Q: What does PBEsol on r2SCAN+rVV10 geometries give for a shorted capacitor of wurtzite Ga0.67Sc0.33N (0001) between Hf(0001) electrodes (8 cation planes thick, ordered alloy with zigzag chains of the rarer cation, hcp Hf strained to fit the film, single domain) (remark: not checked against measurements; an interface reacted; rough, as the potential in the film isn't linear)?
A: The out-of-plane electric field E_film (negative if opposed to the polarization P) is 2.1 MV/cm.

Task: estimate the PBEsol on r2SCAN+rVV10 geometries result for a shorted capacitor of polar (Pca21) Hf0.5Zr0.5O2 (001) between NiO2-ended LaNiO3(001) electrodes (8 cation planes thick, ordered alloy, cubic perovskite LaNiO3 strained to fit the film, abrupt single-domain model, polarization counted from cubic fluorite) (remark: not checked against measurements; the electrode is strained by up to 6.2%; an electrode reconstructed; a band edge is near the Fermi level in r2SCAN+rVV10, so carriers may spill into the film).
Answer: out-of-plane electric field E_film (negative if opposed to the polarization P) -0.1 MV/cm

Task: estimate the TASK on r2SCAN+rVV10 geometries result for a shorted capacitor of wurtzite Al0.67Sc0.33N (0001) on Al(111) and under Ru(0001) (8 cation planes thick, ordered alloy with zigzag chains of the rarer cation, fcc Al and hcp Ru strained to fit the film, abrupt single-domain model, polarized toward the top interface) (remark: not checked against measurements; an electrode reconstructed).
Answer: out-of-plane electric field E_film (negative if opposed to the polarization P) 4.6 MV/cm

Q: What does PBEsol on r2SCAN+rVV10 geometries give for an orthorhombic (Pca2_1) Hf0.5Zr0.5O2(001) ferroelectric capacitor with Ti-terminated TiN(111) electrodes at zero bias (8 cation planes thick, ordered alloy, rock-salt TiN strained to fit the film, single domain, polarization counted from cubic fluorite, with Al in place of all the outermost cations and 1/2 O removed for each outermost cation at its top interface, polarized toward the top interface) (remark: not checked against measurements; an interface reacted)?
A: The out-of-plane electric field E_film (negative if opposed to the polarization P) is -1.5 MV/cm.